Task: estimate the DFT-HSE06 result for sodium copper protactinium chloride (NaCu2PaCl8) [P-1, triclinic].
Answer: calculated minimum direct energy gap 1.93 eV, calculated Eg^SOC 1.73 eV and calculated Eg^dir (with SOC) 1.74 eV

Task: estimate the DFT-HSE06 result for strontium terbium protactinium phosphide (Sr2TbPaP4) [P2/m, monoclinic] (remark: 4f levels left out).
Answer: calculated minimum direct energy gap 0.77 eV, calculated Eg^SOC 0.70 eV and calculated Eg^dir (with SOC) 0.73 eV

Q: What does DFT-HSE06 give for La4CrOSe6 [Pmn21, orthorhombic]?
A: The calculated minimum direct energy gap is 1.78 eV.

Q: What does DFT-HSE06 give for rubidium gallium chloride (RbGaCl3) [P21/c, monoclinic]?
A: The calculated minimum direct energy gap is 5.33 eV and the calculated Eg^SOC is 5.30 eV.

Task: estimate the DFT-HSE06 result for Rb3Dy3HfS8 [R-3m] (remark: 4f levels left out).
Answer: calculated minimum direct energy gap 2.84 eV

Q: What does DFT-HSE06 give for silver copper tantalum sulfide (AgCu2TaS4) [I-42m, tetragonal]?
A: The calculated minimum direct energy gap is 1.73 eV, the calculated Eg^SOC is 1.49 eV and the calculated Eg^dir (with SOC) is 1.69 eV.

Q: What does DFT-HSE06 give for titanium molybdenum sulfide (TiMo2S4) [C2/m, monoclinic]?
A: The calculated minimum direct energy gap is 0.33 eV.

Q: What does DFT-HSE06 give for C17H18O4S [P21, monoclinic]?
A: The calculated minimum direct energy gap is 4.50 eV and the calculated Eg^SOC is 4.48 eV.

Task: estimate the DFT-HSE06 result for MnH2F6 [C2/c, monoclinic].
Answer: calculated minimum direct energy gap 4.49 eV

Task: estimate the DFT-r2SCAN result for potassium silver sulfide (KAg3S2) [Fd-3m, cubic].
Answer: calculated minimum direct energy gap 1.77 eV

Task: estimate the DFT-HSE06 result for Rb2CuScCl6 [Fm-3m].
Answer: calculated minimum direct energy gap 3.75 eV and calculated Eg^SOC 3.67 eV

Q: What does DFT-HSE06 give for CaSnGe2O6 [C2/c, monoclinic]?
A: The calculated minimum direct energy gap is 2.72 eV, the calculated Eg^SOC is 2.57 eV and the calculated Eg^dir (with SOC) is 2.72 eV.